First-principles data

At the r2SCAN+rVV10 level, a single Ag adatom on Au(111) under 1.5% of biaxial tension shows a minimum adatom–Au distance at the TS of the lowest-barrier hop of 2.65 angstrom, an elevation above the unadsorbed surface's outermost atom at the activated state of the easiest hop of 2.00 angstrom, a q_Bader(TS), lowest-barrier hop of 0.25 e and an absolute Hirshfeld spin moment of the adatom at the saddle point of the easiest hop of 0.00 μ_B.

According to r2SCAN+rVV10//rev-vdW-DF2, dissociation of adsorbed H₂O₂ into 2 adsorbed OH on Co(0001) (remark: not checked against measurements) has a reaction energy with each species adsorbed separately of -4.69 eV.

According to harmonic transition-state theory on optB88-vdW//rev-vdW-DF2, the reaction Al(N(CH3)2)3I* → Al(N(CH3)2)3* + I* on Al/Cu-terminated η2-CuAl(001) (axes b < c < a) (remark: the same calculation in rev-vdW-DF2 missed its lab check on barriers) has a log₁₀ of the forward rate constant kf (s⁻¹) at 200 °C of 4.7, a log₁₀ of the forward rate constant kf (s⁻¹) at 300 °C of 6.3, a log₁₀ of the forward rate constant kf (s⁻¹) at 400 °C of 7.5 and a log10 of the reverse reaction rate per site in s⁻¹ at unit coverages and 300 °C of 3.2.

At the LAK on r2SCAN geometries level, an O atom (bonded to 2 In and 1 Ga; to 2 In and 2 Ga without the defect; 3.10 Å from the defect) at interstitial H (charge +1; as a hydroxyl; nearest metals Ga at 2.2 Å, Ga at 2.4 Å, Ga at 2.5 Å, In at 2.9 Å and Ga at 3.3 Å) in indium gallium oxide (amorphous, 1 In per 2 Ga) (remark: such values missed their lab check; a learned potential made the glass) shows a C_Q(¹⁷O) of 4.02 MHz.

At the r2SCAN+rVV10 level, Ti-alloyed polar Pca2₁ Hf₀.₇₅Zr₀.₂₅O₂ with Ti on 6.25% of cation sites (zero pressure, one Hf₂₃Zr₇Ti₂O₆₄ SQS) shows a mean Bader charge on Ti atoms of 2.36 e, a mean Bader charge on Hf atoms of 2.73 e, a mean Bader charge on Zr atoms of 2.69 e and a mean Bader charge on O atoms of -1.35 e.

At the DFT-HSE06 level, yttrium on the indium site (Y(In)) in cubic In₂O₃ (In site in a shell of 6 O, mean radius 2.19 Å, charge states +1 and 0 with net moments of 1 μB and 0 μB respectively) (remark: from an extrapolated curve; such values missed their lab check) shows an E_rel (q = +1, from the q = 0 geometry) of 0.82 eV and a HR factor, q = +1, starting at the q = 0 geometry of 28.

At the r2SCAN+rVV10 level, the etch step (*Ge)SiH2F → *GeF + SiH2(g) (SiH2 leaving) on Ge(111), with one H on each top Ge atom (1.25 nm² cell) (remark: this method missed its lab check on barriers; a lower path may exist; other bonds change too; the products lie above the transition state; the saddle covers only part of the step) shows a reaction barrier height of 2.80 eV and an overall activation barrier including desorption (largest uphill energy difference from any state to a later one) of 3.84 eV.

According to r2SCAN+rVV10, the reaction La-O + H2 → La-H + H-O of one molecule with one La-O bond in La₂Si₂O₇ in non-crystalline form (barrier top at a typical 2.64 Å bond, attacked La 8-fold coordinated by O, leaving O bound to 1 Si and 3 La at 94°, 98° and 113° to the bond) (remark: a learned potential made the glass; other bonds change too; the attacked bond doesn't fully break) has a q_Bader(attacked La) of 2.15 e, a Bader charge of the leaving oxygen of -1.46 e, a Bader effective charge of the attacking H atom from the molecule of -0.62 e and a Bader charge of the transferred hydrogen of 0.60 e.

According to DFT-r2SCAN, the nitrogen-vacancy pair (Nᵢ–V(Zr)) in Zr₄Al₃ (P6/mmm) (V_Zr at Wyckoff 2d) (remark: not checked against measurements; probably only metastable against splitting into two defects) has a formation energy relative to the most stable N site in the extreme Zr-rich limit, where a native defect has zero formation energy of 4.22 eV, a formation energy relative to the most stable N site in the extreme Al-rich limit, where a native defect has zero formation energy of 2.88 eV and a relative formation energy of N (most stable site = 0) at chemical potentials midway between the two limits of 3.55 eV.

At the HSE06 (partly with r2SCAN force constants) + T-matrix and Boltzmann transport level, zinc on the silicon site (Zn(Si)) in beta-Si₃N₄ (neutral defect with 2 unpaired electrons, concentration 1 × 10²⁰ cm⁻³, directionally averaged) (remark: the same calculation in r2SCAN missed its lab check; leaves out scattering by the defect's spin or reorientation; may not be converged in the phonon mesh; this method makes the pure crystal's conductivity far too high; the force constants are rough) shows a lattice thermal conductivity at 300 K with defect scattering from the mass difference only of 133 W/mK and a lattice thermal conductivity at 300 K with defect scattering from force-constant changes only of 83.3 W/mK.

At the r2SCAN on r2SCAN+rVV10 geometries level, a C atom (bonded to H, O and 2 C; one of 4 alike) of intact adsorbed Hf(OiPr)4 on hydroxylated m-HfO₂(1̄11) with terminal and bridging OH coverages of 2.3 and 2.3 nm⁻² (adsorbed at a surface density of 0.57 × 10¹⁴ per cm²) shows a C Bader charge (ground state) of 0.59 e, an atoms-in-molecules (AIM) charge on C with the core vacancy present and its charge counted of -0.52 e, a Bader electrons gained by the adsorbate upon core-hole creation (overestimates the charge transfer) of 0.13 and a full span of initial-state C 1s XPS shifts within the set of like atoms (highest − lowest) of 0.32 eV.

According to rev-vdW-DF2, the band of the Si-O stretch of O bonded to Hf and Si (mixed with the Hf-O stretch of O bonded to Hf and Si; one mode per cell) at the reacting site after the step O-HfI3* + H2O → O-HfI2(OH)* + HI (earlier: HfI4 binds at O-H and loses I as HI) on α-cristobalite SiO₂(101) surface with 4.9 single silanol groups per nm² (1.6 nm² per periodic cell) (remark: the product may have lower forms) has an average length of the stretching bonds of 1.633 angstrom.